Calculated properties

formula	symmetry	system	method	remark	result
hydroxylated monoclinic HfO2(-111), with 2.3 terminal OH and 2.3 bridging OH per nm²	-	band of the bend of OH bonded to two Hf (the higher in wavenumber of 2 such; 2 modes per cell) at the reacting site before the step O-H* + Hf(OMe)4 → O-Hf(OMe)3* + MeOH, 1.3 nm² cell	r²SCAN+rVV10	such values missed their lab check in r2SCAN+rVV10	intensity-weighted mean harmonic frequency 1084 cm-1; harmonic frequency with H replaced by D 786 cm-1
amorphous SiO2 with 4.1 OH per nm²	-	etch step (*O)3Si(OH) + HF(g) → (*O)3SiF + H2O(g) (HF replacing OH, with a neighbouring group of the surface as the proton's relay), at a site where one Si atom starts bonded to O at 1.60, O at 1.63, O at 1.64, O at 1.64 Å, 1.45 nm² cell	ωB97M-V//r²SCAN+rVV10	not checked against measurements; one patch of a glass that a learned potential made; one site of one small amorphous model; the surface is metastable, as it has a lower form	E<sub>ads</sub> before reaction (negative = bound) -0.54 eV; ΔE<sub>r</sub> from isolated reactants to desorbed products -0.30 eV; reaction energy from the separated reactants to the adsorbed products, before desorption -0.57 eV; energy to desorb the gaseous product 0.27 eV
amorphous phase of In-Ga-Zn-O with 3:2:1 cation stoichiometry	-	O atom (bonded to 3 In; to 3 In and 1 Ga without the defect; 3.63 Å from the defect) at an O vacancy (charge +2; the missing O was bonded to 2 In and 1 Ga; nearest metals In at 2.2 Å, Ga at 2.3 Å, In at 2.6 Å, In at 3.0 Å and Ga at 3.4 Å)	LAK on r²SCAN geometries	such values missed their lab check; a learned potential made the glass; the sign means little, as η is near 1	C_Q(¹⁷O) 4.14 MHz
polar o-phase (Pca21) Hf<sub>0.5</sub>Zr<sub>0.5</sub>O<sub>2</sub> containing uncompensated O vacancies at a site concentration of 1.56%	-	(001) film at 0% biaxial strain, one quasi-random Hf16Zr16O63 cell	r²SCAN+rVV10	-	effective coordination number around Hf 6.8; average bond distance of Hf to its bonded neighbors 2.133 Å; effective coordination number around Zr 6.5; average bond distance of Zr to its bonded neighbors 2.143 Å; effective coordination number around O 3.4; average bond distance of O to its bonded neighbors 2.136 Å
gas-phase ligand-exchange reaction SiCl<sub>4</sub> + Zn(C<sub>2</sub>H<sub>5</sub>)<sub>2</sub> → SiCl<sub>3</sub>CH<sub>2</sub>CH<sub>3</sub> + Zn(C<sub>2</sub>H<sub>5</sub>)Cl	-	-	r²SCAN-D4//ωB97X-D3(BJ)	not checked against measurements	enthalpy of the singlet transition state relative to the separated reactants at 298 K 84.3 kJ mol⁻¹
monoclinic ZrO<sub>2</sub>	-	C dopant on an O site, charge +1, spin 1/2, on the O site with 3 Zr at a mean 2.09 Å, about C1 symmetry, nucleus: Zr with 7 O at 2.04 to 2.31 Å, 3.22 Å from the atom with the most spin	HSE06	this charge is never the stable one	quadrupolar coupling constant of ⁹¹Zr -40.0 MHz; EFG asymmetry parameter η 0.63; N↑ − N↓ in the atom's Voronoi cell 0.011 electrons; s-orbital spin population in the atom's PAW sphere 0.002 electrons; p contribution to the site's PAW-sphere spin magnetisation 0.001 electrons; integrated d spin density inside the atomic PAW sphere 0.007 electrons
gas-phase dissociative electron attachment e⁻ + SiH2(NHtBu) → SiH(NHtBu) + H⁻	-	-	B2GP-PLYP-D3(BJ)//ωB97X-D3(BJ)	not checked against measurements	thermochemical threshold E<sub>th</sub>(0 K) 1.62 eV
gas-phase ligand exchange Ru(EtCp)2 + Al(CH3)3 → Ru(EtCp)(CH3) + Al(EtCp)(CH3)2	-	-	ωB97X-D3(BJ)	-	relative entropy ΔS of the singlet TS in step 2 of 2 at 298 K and 1 bar (separated reactants as zero) -196.0 J/(mol K); zero-point vibrational energy (ZPVE) of the transition state relative to the separated reactants for singlet step 2 of 2 4.2 kJ mol⁻¹
P substituting for Co at the coincidence interface of Si-terminated CoSi2(111) with Ta-terminated WC-type TaN(0001)	-	one solute atom per 0.86 nm², matched at 7:12 surface cells, rotated by 10.9°, TaN strained by -2.2% and -2.2%	PBEsol	the same calculation in r2SCAN missed its lab check; an idealized interface, with no sites tried inside the TaN; the conductor would break within itself first	change in ideal work of separation per segregant atom, Rice-Wang thermodynamic model, segregant on the CoSi<sub>2</sub> fracture surface (negative if embrittling) -1.17 eV
silicon (111), monolayer chlorine-terminated (one Cl per top Si atom), after 2.6 Cl per nm² are replaced by fluorine	-	1.15 nm² cell	r²SCAN+rVV10	-	average Bader charge, before surface modification, on surface Si atoms that receive 1 added F 0.71 e; mean atoms-in-molecules (AIM) Bader charge after the modification for surface Si having 1 added F in its coordination shell 0.89 e; starting mean length of the surviving Si–Si back bonds at surface Si to which 1 added F will be bonded 2.349 Å; avg. Si-Si back bond length, modified surface, intact bonds, surface Si with 1 added F 2.349 Å
gas-phase dissociative electron attachment e⁻ + Si(tBu)F3 → Si(tBu)F2⁻ + F	-	-	B2GP-PLYP-D3(BJ)//ωB97X-D3(BJ)	not checked against measurements	thermochemical threshold E<sub>th</sub>(0 K) 5.30 eV
NiSi	Pnma	randomly placed interstitial C atoms, 3.1 per 100 lattice sites, begun on the site that a DFT search chose	PBEsol	the interstitials may not be on their most stable site	rms displacement u<sub>rms</sub> of atoms from their lattice sites 0.15 Å; largest principal strain against the perfect crystal at equal volume (in any cell, uncertain by up to 2 points) 2.4 %; average CN (interstitial–Si) 2.8; average CN (interstitial–Ni) 3
bond scission of adsorbed CH<sub>2</sub>NH<sub>2</sub> that gives CH<sub>2</sub>* and NH<sub>2</sub>* on the Si-terminated (10-12) surface of NbSi<sub>2</sub>	-	-	rev-vdW-DF2	this method missed its lab check	activation energy from the adsorbed reactant 1.29 eV
solid Mo(C11H14)(CO)3 (C11H14 has SMILES CC1Cc2ccccc2C1C)	-	molecular crystal, space group P212121, 4 formula units per primitive cell, hypothetical packing copied from the Cr analogue	PBE0-D4//rev-vdW-DF2	the same calculation in rev-vdW-DF2 missed its lab check on differences between like compounds	ΔE<sub>sub</sub> (static, no vibrations) 108.7 kJ mol⁻¹; ΔH<sub>sub</sub>(298 K) estimated as ΔE<sub>static</sub> − 2RT 103.7 kJ mol⁻¹; ΔE<sub>disp</sub> (D4 part of the static sublimation energy) 96.0 kJ mol⁻¹
the reaction Mo(NH2)F5* + H* → Mo(NH2)F4* + HF* on Mo/N-terminated β-Mo2N(001)	-	-	r²SCAN+rVV10//rev-vdW-DF2	the same calculation in rev-vdW-DF2 missed its lab check; may include the slab's own magnetism	activation barrier with respect to the separately adsorbed reactants 1.36 eV
hexagonal BN	-	Ru dopant on a B site	r²SCAN+rVV10 with HSE06 band edges	less sure for a partly filled d or f shell; the host's gap may be too narrow	(+/0) donor level above the valence band 2.02 eV; (+/0) donor level below the conduction band 3.50 eV; (0/-) acceptor level above the valence band 3.32 eV; (0/-) acceptor level below the conduction band 2.19 eV; (-/2-) double acceptor level above the valence band 5.17 eV; (-/2-) double acceptor level below the conduction band 0.35 eV
bare Ir(111)	-	ordered monolayer of the thiol C8H18S (R-SH → RS* + ½ H2, R = octyl), 4.49 molecules per nm², 2 per cell	rev-vdW-DF2	-	number of gauche torsions along the tails, N<sub>g</sub> 0 per cell; average number of bonds to the surface 2.5 per molecule; average S–Ir bond length (molecule–surface) 2.47 Å
amorphous indium zinc oxide with an atomic In:Zn ratio of 1:1	-	Zn atom (bonded to 4 O at 1.93 to 1.98 Å), defect-free, quenched sample 4	r2SCAN	such values missed their lab check; a learned potential made the glass	C_Q (e²qQ/h) of ⁶⁷Zn 18.0 MHz; EFG asymmetry parameter η 0.51
La on Ru's site in a stack of amorphous HfO2 between Ru(0001) electrodes	-	1.0 Å from the electrode's outer plane at interface 1, at a site bonded to 1 Hf + 9 Ru, 10.5×10¹³ per cm²	r2SCAN	one site in one model; the defect moves or rebonds away from this site; not checked against measurements	defect formation energy (DFE) at the electrode's E<sub>F</sub>, w.r.t. La(dhcp) and Ru(hcp) -0.10 eV
2H-WS<sub>2</sub>	P6<sub>3</sub>/mmc, no. 194	N dopant on a S site, 2H polytype, at the measured lattice, charge -1, atom: S with 3 W at 2.41 to 2.42 Å and 1 N at 2.76 Å, 2.8 Å from the defect	PBEsol ΔSCF on r²SCAN geometries	such values missed their lab check, which had only other elements	S 2p core-level shift relative to the perfect crystal -0.61 eV
gas-phase dissociative ionization e⁻ + SiMe2(iPr) → SiMe2 + iPr⁺ + 2 e⁻	-	-	PBE0-D3(BJ)//ωB97X-D3(BJ)	not checked against measurements	thermochemical threshold E<sub>th</sub>(0 K) 9.82 eV
sapphire (Al<sub>2</sub>O<sub>3</sub>)	-	Fe dopant on an Al site, charge -1, spin 2, about C1 symmetry, nucleus: Fe with 6 O at 1.95 to 2.16 Å, part of the defect and with the most spin	PBEsol on HSE06 geometries	-	N↑ − N↓ in the atom's Voronoi cell 3.524 electrons
O-vacancy defect in a-In-Ga-Zn-O of metal composition In:Ga:Zn = 1:3:2 (atomic)	-	168-atom sample no. 3	HISS + transition-state theory with r²SCAN prefactors	a learned potential made the glass; not checked against measurements	lg(D / cm² s⁻¹) at 100 °C for q = +2 -19.6; lg(D / cm² s⁻¹) at 200 °C for q = +2 -15.7; lg(D / cm² s⁻¹) at 300 °C for q = +2 -13.2; lg(D / cm² s⁻¹) at 400 °C for q = +2 -11.5
regular Si-Si bond near the nitrogen-incorporated SiO<sub>2</sub>/Si(001) interface	-	1.2 Å into the Si from interface 1, total charge 0, reaction: Si-Si + H2 → Si-H + H-Si	RPBE	one path at one site in one model; not checked against measurements	forward activation energy 2.14 eV; reverse reaction barrier 1.04 eV; reaction energy ΔE<sub>r</sub> (E<sub>FS</sub> − E<sub>IS</sub>) 1.11 eV
H transfer from adsorbed HCOOH to adsorbed acac, giving Hacac* + HCOO*, on Mo(110)	-	Hacac: acetylacetone (enol), acac: acetylacetonate	r²SCAN+rVV10//rev-vdW-DF2	the same calculation in rev-vdW-DF2 missed its lab check	activation barrier with respect to the separately adsorbed reactants 0.50 eV
wurtzite AlN with In on 8.33% of the cation sites and La on 8.33% of the cation sites	-	stress-free, one quasi-random Al40In4La4N48 cell	HSE06	this method missed its lab check	calculated electronic band gap (counting any defect levels) 3.51 eV
an extra Al atom in amorphous HfSiO4	-	charge +3, Fermi level at mid-gap, mean over cells' lowest sites	DD-PBE0 on r²SCAN geometries	not checked against measurements; a learned potential made the glass	formation energy with μ_Al set to the energy of an isolated Al atom -6.93 eV
otherwise uncovered Si<sub>0.5</sub>Ge<sub>0.5</sub>(001)-2×1, commensurate with the silicon lattice at −2.0% strain	-	reaction Si2H5* → SiH(SiH3)* + H* (decomposition of an adsorbed fragment; the group's H moves to a surface Si atom that is three or more bonds from its site, and its Si atom bonds to a surface Si atom that is bonded to its site) at the two atoms of one dimer (Si-Si2H5 and Si-H), 2.36 nm² cell	transition-state theory on RPBE//r²SCAN+rVV10	r2SCAN+rVV10 missed its lab check on barriers; a lower path may exist; a spin crossing wasn't calculated; a structure isn't fully relaxed; one random arrangement of the alloy	log10 k (k in s⁻¹) at 400 °C 4.4; log10 k (k in s⁻¹) at 600 °C 6.3; log10 k (k in s⁻¹) at 800 °C 7.5; log10 k (k in s⁻¹) at 1000 °C 8.4
clean Cu(110) surface after uptake of 5.6 S atoms/nm²	-	reaction S(g) → S(surface), 0.72 nm² cell	r²SCAN+rVV10	this method missed its lab check	ΔE<sub>r</sub> averaged over coverage from 0 to this value -5.11 eV
oxidation of GeH<sub>2</sub>(SiH<sub>3</sub>)-H (a cluster analogue of SiGe) at its Ge-H bond by ethaneperoxoic acid in aqueous media	-	3 further explicit waters, etchant at 1 mol/L, one-step oxidation	ωB97M-V/C-PCM//B3LYP-D4	this method missed its lab check	Gibbs free energy of the reactant complex relative to the separated reactants at 25 °C 36.9 kJ mol⁻¹; Gibbs free energy change from the separated reactants to the product complex at 25 °C -327.5 kJ mol⁻¹
a 2-atom Au cluster on Ti(0001)	-	lowest flat-lying form	PBEsol	the program warned about an electronic state; the slab's magnetism may be an artefact	min. d(Au–Au), intracluster 3.02 Å; shortest bond length to surface Ti 2.60 Å; cluster-projected net spin moment, Hirshfeld scheme 0.0 μ_B; cluster adhesion energy referenced to the unrelaxed gas-phase cluster in its supported shape (positive means bound) 7.57 eV
HCl-mediated Ge–O bond cleavage of Ge(OH)<sub>3</sub>-OH in water	-	3 further explicit waters, etchant at 1 mol/L, its parts already together, associative path	PBE0-D3(BJ)/SMD//B3LYP-D4	this method missed its lab check	Gibbs free energy of the reactant complex relative to the separated reactants at 25 °C 6.5 kJ mol⁻¹; ΔG‡(TS1) vs. separated reactants (Ge–Cl formation, 25 °C) 25.1 kJ mol⁻¹; Gibbs free energy of the first intermediate (adduct) relative to the separated reactants at 25 °C 17.7 kJ mol⁻¹; Gibbs free energy of the second intermediate (adduct) relative to the separated reactants at 25 °C 8.2 kJ mol⁻¹; G<sub>rel</sub> of the 3rd TS (Ge-O bond-breaking step, T = 25 °C, zero at isolated reactants) 23.8 kJ mol⁻¹; Gibbs free energy change from the separated reactants to the product complex at 25 °C 2.7 kJ mol⁻¹